First-principles data

Crystal & Symmetry & Case & Functional & Work function [eV] \\
\hline
RhPt4Al5 & P4/m & (110) surface, 19.1 Å film & r²SCAN+SOC & 4.47 \\
MgZrPd$_{2}$ & Fm$\bar{3}$m & (110) face, 4.6 Å film & rVV10 & 4.05 \\
FeCo$_{3}$Ga$_{2}$ & P4/mmm & (110) face, 4.0 Å film & PBEsol+SOC & 4.78 \\
In6Al7 & R-3m & (10-11) surface, 9.5 Å film & HISS & 4.09 \\